Computed values

Q: What does r2SCAN+rVV10 give for P-3m1 TiSe2(0001) on F-43m CdS(100), fit 2?
A: The shortest distance across is 2.90 Å and the interface dipole is -0.268 eV.

Q: What does r2SCAN+rVV10 give for MgMoN₂(101̄2) covered by CuAl₂(101)?
A: The shortest distance across is 1.83 Å and the interface dipole is 0.306 eV.

Task: estimate the r2SCAN+rVV10 result for Ge₂Sb₂Te₅(0001) covered by Nb₃Sn(111).
Answer: shortest distance across 2.83 Å and interface dipole -0.421 eV

Task: estimate the r2SCAN+rVV10 result for La₂Zr₂O₇(110) covered by IrO₂(100).
Answer: shortest distance across 1.96 Å and interface dipole 1.60 eV

Task: estimate the r2SCAN+rVV10 result for BaZnOS(010) covered by SrTl(100).
Answer: shortest distance across 3.17 Å and interface dipole -0.171 eV

Task: estimate the r2SCAN+rVV10 result for In₂O₃(100) covered by Ca₃VN₃(100).
Answer: shortest distance across 2.17 Å

Task: estimate the r2SCAN+rVV10 result for CuAlS₂(101) covered by Au(111).
Answer: shortest distance across 2.43 Å and interface dipole 0.191 eV

Q: What does r2SCAN+rVV10 give for BP(110) covered by TiW(110) [bcc (110)]?
A: The shortest distance across is 2.25 Å and the interface dipole is -0.446 eV.

Task: estimate the r2SCAN+rVV10 result for BaF₂(111) covered by Zr(0001).
Answer: shortest distance across 2.24 Å and interface dipole 2.72 eV

Task: estimate the r2SCAN+rVV10 result for GaAs(100) covered by PdP₂O₆(010).
Answer: shortest distance across 1.93 Å

Task: estimate the r2SCAN+rVV10 result for Fddd TiGe2(010) on C2/c Nb2O5(100), fit 2.
Answer: shortest distance across 1.93 Å and interface dipole -0.361 eV

Task: estimate the r2SCAN+rVV10 result for YTaO₄(111̄) covered by RhSi(100).
Answer: shortest distance across 1.73 Å and interface dipole 0.376 eV